First-principles data

The reaction Hf(NMe2)4 → Hf(NMe2)3* + NMe2* (Hf(NMe2)4 = tetrakis(dimethylamido)hafnium) at a full inhibitor layer of aniline (bound by aniline → C6H6N* + ½ H2; 3.7 per nm²), less one molecule per cell, on bare Cu(110) (1.08 nm² cell) was studied in r2SCAN+rVV10, where its Bader charge of the reacting Cu atom at the transition state equals 0.24 e, its Bader charge of the reacting Hf atom at the transition state equals 2.41 e and its Bader charge of the reacting N atom at the transition state equals -1.12 e.